crystal  space group  case  functional  remark  result
a-SiO₂ with a surface OH coverage of 4.1 per nm²  -  HfCl4 adsorbed on a full inhibitor layer of CF3COOH (bound by CF3COOH + OH* → C2O2F3* + H2O; 3.4 per nm²), less one molecule per cell,, 1.45 nm² supercell, gas pressure 10 Pa  transition-state theory on ωB97M-V//r2SCAN+rVV10  not checked against measurements; one patch of a glass that a learned potential made; the slab has a lower form; with estimated vibrations  log10 of the equilibrium fractional coverage by the intact molecule, ignoring reactions (250 °C) -3.5
amorphous Al2O3 with 7.2 OH per nm²  -  reaction O-[C3H9Si]* + MoO2Cl2 → O-MoO2Cl* + [C3H9Si]Cl at a full inhibitor layer of chlorotrimethylsilane (bound by SiMe3Cl + H* → SiC3H9* + HCl; 2.7 per nm²), less one molecule per cell,, 1.11 nm² cell, gas at 10 Pa  transition-state theory on r2SCAN+rVV10  not checked against measurements; one patch of a glass that a learned potential made; the slab has a lower form; with estimated vibrations  log10 of the prefactor of the reaction from the adsorbed state in s⁻¹ (400 °C) 12.2; log10 of the rate constant of the reaction from the adsorbed state in s⁻¹ (400 °C) 1.2
dissociation of adsorbed TaNCl₂ into adsorbed TaCl₂ and adsorbed N on the N-terminated (10-11) surface of ε-TaN  -  -  rev-vdW-DF2  the saddle has no imaginary mode on a rigid slab  Ta-N distance in the transition state (breaking bond) 3.35 Å; net Bader charge on the adsorbate in the transition state -0.93 e; zero-point correction to the forward barrier -0.03 eV
Cl₂ adsorption complex on hydroxylated rutile SnO₂(110) (4.7 terminal OH/nm², 4.7 bridging OH/nm²)  -  0.78 intact molecules per nm²  HSE06-D3//r2SCAN+rVV10  not checked against measurements; depends on the slab's thickness  adsorption energy (negative if bound) -0.38 eV
the reaction CH2C* + O* → CHC* + OH* on Rh(211)  -  -  optB88-vdW//rev-vdW-DF2  not checked against measurements  reaction energy (each species adsorbed separately) -0.59 eV
decomposition CH₃CHO* → CH₃CO* + H* over Ni-terminated δ-Ni₂Si(100), indexed with b < a < c  -  -  rev-vdW-DF2  not checked against measurements  reaction energy (each species adsorbed separately) -0.23 eV
carbon  Fd-3m  Mo in an interstitial position (Moᵢ), charge q = 0, n_def = 1×10²⁰ cm⁻³  HSE06 (partly with r2SCAN force constants) + T-matrix and Boltzmann transport  the same calculation in r2SCAN missed its lab check; from a small supercell, whose images affect the defect strongly  reduction of the lattice thermal conductivity at 300 K 83 %; added thermal resistivity at 300 K 1.9 m K/kW
clean Al(111) surface  -  Cl atom (bonded to Al of the surface) of reacted SiCl4 (split into Cl3Si (on Al) and Cl (on Al)), adsorbed at a surface density of 0.91 × 10¹⁴ per cm²  r2SCAN+rVV10  other products may be lower  bond length Cl-Al (to the surface) 2.19 Å; height above the adsorbate-free surface's top heavy atom 2.6 Å
ZrO₂ in non-crystalline form  -  reaction Zr-O + H2 → Zr-H + H-O of one molecule with one Zr-O bond, for cleavage of one 2.16 Å bond chosen for its low final-state energy, with attack on Zr bound to 6 O and the leaving O bridging 3 Zr at 101° and 102° to the cleaved bond  transition-state theory on r2SCAN+rVV10  not checked against measurements; a learned potential made the glass; other bonds change too; the search is unsure in glasses with a metal; the attacked bond doesn't fully break; no tunnelling or back reaction  log10 of the rate constant in s⁻¹ (once the molecule is beside the bond, 400 °C) 11.9; log10 of the rate constant in s⁻¹ (once the molecule is beside the bond, 900 °C) 12.2
Ruddlesden-Popper Sr3Ti2O7 with 2 La for Sr and 2 Na for Sr in 2 formula units  -  lowest arrangement found, stress-free, space group Cc, the ideal Ruddlesden-Popper cell's axes a ≤ b, single domain at 0 K and fixed strain  GGA-PBEsol  the same calculation in r2SCAN+rVV10 missed its lab check; a very soft mode makes the permittivity uncertain along one axis; the cell is polar, so this may be a frozen ferroelectric's response  mean static permittivity 64.9; static permittivity along a 88.4; static permittivity along b 88.4; static permittivity along c 18.1
amorphous Si₃N₄ with 4.3×10¹⁴ cm⁻² NH₂ and 4.3×10¹⁴ cm⁻² NH  -  reaction N-H* + MoO2Cl2 → N-MoO2Cl* + HCl at a full inhibitor layer of acetic acid (bound by AcOH + NH2* → C2H3O2* + NH3; 4.3 per nm²), less one molecule per cell,, A = 1.16 nm² per cell  ωB97M-V//r2SCAN+rVV10  not checked against measurements; its edge-sharing tetrahedra may be unusually reactive; one patch of a glass that a learned potential made; the slab has a lower form  transition-state energy (relative to the separated reactants) -0.08 eV; activation barrier (from the adsorbed state) 1.30 eV; reaction energy (from the separated reactants to the adsorbed products) -0.49 eV; reaction energy (from the separated reactants to the separated products) -0.11 eV
surface-bound AlHCl on aluminum-terminated θ-CuAl₂(001)  -  -  RPBE//rev-vdW-DF2  the same calculation in rev-vdW-DF2 missed its lab check  formation energy (against Al(s) and HCl(g)) -1.46 eV